Simulation summary

| crystal | symmetry | system | functional | average DOS within approximately ±0.2 eV of the Fermi level [states/eV per atom] |
|---|---|---|---|---|
| Ba-Ag-Zn compound BaAg5Zn2 | Immm | (100)-oriented surface, thickness t = 10.4 Å | BLYP | 0.393 |
| La2Ni2GeSi | P-6m2 | (11-20) surface, 6.1 Å film | PBEsol | 1.144 |